First-principles data

Crystal; Space group; Theory; Result
ThFeP₂; Cccm, no. 66; r2SCAN; "mass density 7.83 g cm⁻³; cohesive energy of the solid 5.27 eV per atom; density of states at the Fermi energy 0.371 per eV per atom"
BeGaAsTe; R3m, no. 160; r2SCAN; magnetization M 0.00 μB per atom
K₂TiS₃; Cmcm, no. 63; r2SCAN+rVV10; "mass density 2.37 g cm⁻³; formation energy with respect to competing phases -36 meV/atom; cohesive energy of the solid 4.27 eV per atom"
Mg2FeSb2; I-42d; r2SCAN; magnetization M 0.00 μB per atom
Lu₂Pd₄ZnIn; P4/mmm, no. 123; PBE; bulk modulus 110 GPa
Sb₆O₅Cl₈; P1, no. 1; r2SCAN+D4; "mass density 3.99 g cm⁻³; formation energy with respect to competing phases 46 meV/atom"
Li3La3As4; I-43d; r2SCAN+rVV10; magnetization M 0.00 μB per atom
CaBeSiO₄; P1̄, no. 2; r2SCAN; volume 10.9 Å³ per atom